Computed values

Crystal & Space group & System & Functional & Remark & Formation energy [eV per atom] & expt. \\
\hline
InSnO3 & P-31m & - & DFT (PBEsol) & - & -1.48 & - \\
ordered In$_{0.8}$Ga$_{0.2}$As & I$\bar{4}$, No. 82 & - & DFT (r2SCAN) & - & -0.40 & - \\
CoNiPt6 & I4/mmm & - & DFT (PBEsol) & - & -0.05 & - \\
plutonium diselenide (PuSe$_2$) & P4/nmm, No. 129 & - & DFT (PBEsol) & - & -1.43 & - \\
MnCo$_2$Ir$_2$ZnGa$_2$ & P4mm, No. 99 & - & DFT (r2SCAN) & - & -0.31 & - \\
LaPt$_2$Ga & P6$_3$/mmc, No. 194 & - & hybrid DFT (HSE06) & doubtful: it includes the strain energy of another functional's geometry & -1.16 & - \\
ZrIrCo$_4$ & F$\bar{4}$3m, No. 216 & - & BLYP & doubtful: it includes the strain energy of another functional's geometry & -0.24 & - \\
IrCuS4 & Cmmm & - & hybrid DFT (HSE06) & doubtful: it relaxed to a cell whose proportions differ from the given one's by over 8% & 0.13 & - \\
Ba$_2$IrAu & R3m, No. 160 & - & SevenNet-l3i5 (machine-learned potential) & - & -0.37 & - \\
zirconium orthosilicate (ZrSiO$_4$) & R$\bar{3}$m, No. 166 & - & optB86b-vdW & - & -2.65 & ZrSiO4 (tetragonal, I41/amd): formation enthalpy -1990 kJ/mol \\
Ga$_6$IrTeSe & P$\bar{6}$2c, No. 190 & - & DFT (r2SCAN) & - & -0.13 & - \\
CuZnInSe$_3$ & Cm, No. 8 & - & DFT (r2SCAN) & - & -0.62 & - \\
C$_{16}$H$_{22}$Br$_6$F$_2$N$_2$Sn & P$\bar{1}$, No. 2 & - & BEEF-vdW & - & -0.34 & - \\
PdAuAl$_2$ & Fm$\bar{3}$m, No. 225 & - & r2SCAN+rVV10 & doubtful: it includes the strain energy of another functional's geometry & -0.60 & - \\
Fe$_3$Cu & Cmcm, No. 63 & - & hybrid DFT (HSE06) & doubtful: it includes the strain energy of another functional's geometry & 0.17 & - \\
silver aluminum disulfide (AgAlS$_2$) & R$\bar{3}$m, No. 166 & - & hybrid DFT (HSE06) & - & -0.86 & - \\
MnFe$_2$Ni & P4/mmm, No. 123 & - & vdW-DF-cx & doubtful: it includes the strain energy of another functional's geometry & -0.01 & - \\
WCo$_2$ & Fd$\bar{3}$m, No. 227 & ferromagnetically ordered & TM & doubtful: it includes the strain energy of another functional's geometry & 0.03 & - \\
Cr$_3$Pd & Pm$\bar{3}$n, No. 223 & - & AM05 & doubtful: it includes the strain energy of another functional's geometry & 0.21 & - \\
Sr$_2$SnH$_8$ & C2/m, No. 12 & - & MS2 & doubtful: it includes the strain energy of another functional's geometry & -0.22 & - \\
BaSrPb2Te4 & P2/m & - & MS2 & doubtful: it includes the strain energy of another functional's geometry & -1.07 & - \\
SbAl$_7$P$_2$As$_6$ & Pm, No. 6 & - & DFT (PBEsol) & - & -0.32 & - \\
CoIr$_2$Al$_4$ & C2/m, No. 12 & - & DFT (r2SCAN) & - & -0.41 & - \\
MgHg$_2$Pb$_2$Te$_5$ & Imm2, No. 44 & - & DFT (PBEsol) & - & -0.24 & - \\